Simulation summary

PbSn4SeTe4 [I4mm]; optB88-vdW; hole mass (harmonic mean over directions): 0.132 m_e
Pd2La2GeAs [P-6m2], P = 2 GPa; hybrid DFT (HSE06); calculated band gap: 0.00 eV
Sn2Sc6O [Fm-3m]; DFT (LDA); formation energy: -1.21 eV per atom
BaCa3Zn4Ge4 [C2/m], -1.6% uniaxial strain along [001]; PET-OMAD-S (machine-learned potential); energy relative to the unstrained cell: 2.224 meV/atom; uniaxial stress, positive in tension: -1.873 GPa